With WC, we obtain for murashkoite (FeP) (biaxially strained by +3% in the (010) plane) a magnetization M of 0.00 μB per atom.

With PBE, we obtain for Mo6Ni11C5 (space group C2/m, monoclinic) a magnetization M of 0.00 μB per atom.